DFT results

| formula | case | functional | remark | ΔE for moving the solute from an interstitial site in bulk NiAl to the segregation site (negative = downhill) [eV] |
|---|---|---|---|---|
| interstitial O at the Σ7 (321)[-111] symmetric tilt grain boundary in CsCl-type NiAl | lowest-energy interstitial site, one solute atom per 0.92 nm² | r2SCAN | not checked against measurements | -1.55 |